We ran DD-RSH-CAM on HfW2O8 [C2/m] and found that its computed VBM–CBM gap is 6.70 eV.

When Hf2TiZr6Ag3 [Cmmm] (+1.5% equibiaxial strain in (001)) is calculated with r2SCAN, the computed VBM–CBM gap is 0.00 eV.

As measured, unstrained GaP (zincblende, F-43m) has a band gap of 2.27 eV (300 K, indirect). We ran LDA on GaP [Fm-3m] (fixed InP cell) and found that its computed VBM–CBM gap is 0.00 eV.

We ran r2SCAN on Sr4BiTe2Br [I4/mmm] and found that its computed VBM–CBM gap is 1.36 eV.